Computed values

Task: estimate the MACE-MPA-0 (machine-learned potential) result for GeMo2Si3 (Cm, monoclinic).
Answer: atomic volume 14 A^3/atom

Q: What does HISS give for HfNi6Sc3Zr2 (C2/m, monoclinic) ((001) biaxial strain, ε = +2%)?
A: The N(E) within ~0.4 eV of E_F is 0.484 states/eV per atom, the total energy per atom referenced to zero strain is 5.924 meV atom⁻¹ and the average in-plane stress (tensile positive) is 2.993 GPa.

When La2Ti2O7 (P21) is measured, the density is 5.6 g/cm³.
Task: estimate the r2SCAN meta-GGA result for lanthanum dititanate (C2/m, monoclinic).
Answer: cell length a 7.484 Å, unit cell dimension b 9.593 Å, unit-cell edge length c 5.157 Å, density 4.440 g/cm3, mean NN distance 1.924 Å and conventional unit-cell parameter β 101.2 °

Task: estimate the r2SCAN meta-GGA result for BaBiPZn2 (F222, orthorhombic).
Answer: density 6.886 g/cm3, mean NN distance 2.814 Å, average distance d_avg from Bi to the 4 nearest atoms 2.788 Å and average distance d_avg from P to the 4 nearest atoms 2.788 Å

Task: estimate the DFT (PBEsol) result for Co4ScTi (F-43m, cubic).
Answer: N(E) within ~0.2 eV of E_F 1.096 states/eV per atom, shear modulus (VRH average) 96.97 GPa, Young's modulus (Voigt–Reuss–Hill average) 251.2 GPa, elastic stiffness c11 301.4 GPa, elastic stiffness c12 155.6 GPa and elastic stiffness c44 117.3 GPa

Q: What does evGW0@r2SCAN give for potassium tribromide (P-1, triclinic)?
A: The calculated band gap is 4.2 eV.

Task: estimate the rVV10 result for ClI3Sb4Te4 (Cm, monoclinic).
Answer: lowest optical phonon frequency at Γ (imaginary shown as negative) 20.73 1/cm

Q: What does HSE06 hybrid DFT give for GeMo2 (P4/nmm, tetragonal) (using the Ti2Ge cell parameters)?
A: The lowest optical phonon frequency at Γ (imaginary shown as negative) is 98.44 1/cm.

Task: estimate the r2SCAN meta-GGA result for Cu2LuO2ScTe2 (P4mm, tetragonal) (using the LuScCu2O2Se2 cell parameters) (remark: without LO-TO splitting).
Answer: highest Γ-point phonon frequency 574 1/cm

Task: estimate the PET-MAD-S 1.6 (machine-learned potential) result for dicalcium cuprate (Immm, orthorhombic) (+1.5% uniaxial strain parallel to [001]).
Answer: lowest optical phonon frequency at Γ (imaginary shown as negative) 163.0 1/cm

Task: estimate the HISS+SOC result for NbPtTi2 (Fm-3m, cubic).
Answer: atomic volume 16 A^3/atom

Task: estimate the HSE06 hybrid DFT result for CsKS (P6_3/mmc, hexagonal).
Answer: atomic volume 35 A^3/atom

Q: What does PET-OMat-S (machine-learned potential) give for BiCuZn (F-43m, cubic)?
A: The shear modulus (VRH average) is 11.46 GPa, the Young's modulus (Voigt–Reuss–Hill average) is 32.12 GPa, the elastic stiffness c11 is 70.63 GPa, the elastic stiffness c12 is 45.72 GPa, the elastic stiffness c44 is 10.85 GPa and the Poisson's ratio (Voigt–Reuss–Hill average) is 0.401.

Q: What does optB88-vdW give for Ag5GaZr (P4/mmm, tetragonal)?
A: The atomic volume is 19 A^3/atom.

Task: estimate the SOGGA11 result for Nb2Mo4IrGa (Pm).
Answer: N(E) within ~0.2 eV of E_F 1.089 states/eV per atom

Q: What does DFT (PBEsol) give for AsBe2CaP (I4mm, tetragonal)?
A: The lowest optical phonon frequency at Γ (imaginary shown as negative) is 98.79 1/cm, the directionally averaged lattice thermal conductivity κ_L at 300 K is 2.964 W m-1 K-1, the basal-plane (⊥ c) lattice thermal conductivity at T = 300 K is 3.446 W m-1 K-1, the κ_L along the c axis at 300 K is 2.000 W m-1 K-1 and the average lattice thermal conductivity of the isotopically pure crystal at 300 K is 2.967 W m-1 K-1.

Task: estimate the DFT (PBEsol) result for Ga2AlP2Sb (Imm2).
Answer: cell length a 4.003 Å, unit cell dimension b 12.02 Å, unit-cell edge length c 5.673 Å, density 4.260 g/cm3 and mean NN distance 2.403 Å

Task: estimate the r2SCAN meta-GGA result for AgSScSe (Cm, monoclinic) ((010) biaxial strain, ε = -1%).
Answer: lowest optical phonon frequency at Γ (imaginary shown as negative) 52.92 1/cm

Q: What does r2SCAN meta-GGA give for Hf3O8Zr (C2/m, monoclinic) (remark: without LO-TO splitting)?
A: The highest Γ-point phonon frequency is 795 1/cm.

Q: What does r2SCAN meta-GGA give for Ag2Au2InLa (Imm2, orthorhombic)?
A: The ΔH_f is -0.4 eV per atom.

Task: estimate the r2SCAN+rVV10 result for AgNiAu3Sn (R3m).
Answer: N(E) within ~0.4 eV of E_F 0.460 states/eV per atom

Q: What does r2SCAN+D3(BJ) give for Br6PdSe2 (P-1, triclinic) (P = 2 GPa)?
A: The lowest optical phonon frequency at Γ (imaginary shown as negative) is 46.03 1/cm.

Q: What does r2SCAN meta-GGA give for Ti3Pt3Pb2Si (P3m1)?
A: The atomic volume is 19 A^3/atom.

Task: estimate the PET-OMAD-S (machine-learned potential) result for Al2InN4Sc (P2/m, monoclinic).
Answer: ΔH_f -1.1 eV per atom

Q: What does r2SCAN meta-GGA give for Co2NiPt (I4/mmm, tetragonal) ((100) biaxial strain, ε = -1%)?
A: The total magnetic moment per atom is 1.3 μB per atom.

Task: estimate the DFT (PBEsol) result for AlAsHNa (P6_3mc, hexagonal).
Answer: elastic stiffness c33 41.54 GPa, elastic stiffness c44 20.27 GPa, Poisson's ratio (Voigt–Reuss–Hill average) 0.223, polycrystalline P-wave velocity 4.996 km s⁻¹, polycrystalline transverse sound velocity 2.983 km s⁻¹ and θ_D from the mean sound velocity 372.0 K

Task: estimate the PBEsol+D3(BJ) result for MgHgS2 (Cm).
Answer: calculated direct gap E_g,dir 1.067 eV

Task: estimate the DFT-LDA result for Al4O8Ti (C2/m, monoclinic).
Answer: calculated band gap 2.4 eV

Task: estimate the r2SCAN meta-GGA result for Rb2S3ScSeY (Pm, monoclinic).
Answer: atomic volume 27 A^3/atom

Task: estimate the HISS result for Ag3Pd5 (Cmmm, orthorhombic) (+1.6% uniaxial strain parallel to [010]).
Answer: calculated band gap 0.0 eV

Q: What does r2SCAN meta-GGA give for InGa3P2As2 (P-4m2)?
A: The cell length a is 3.994 Å, the unit-cell edge length c is 11.41 Å, the density is 4.887 g/cm3 and the mean NN distance is 2.432 Å.

Task: estimate the HSE06 hybrid DFT result for C2SiSn (Cm, monoclinic).
Answer: ΔH_mix relative to SiC (Imm2) and SnC (Imm2) 83.21 meV atom⁻¹